Calculated properties

## ordered BaSe0.8Te0.2 (I4/m, tetragonal)
PET-OMat-S (machine-learned potential) results
volume: 39 Å³ per atom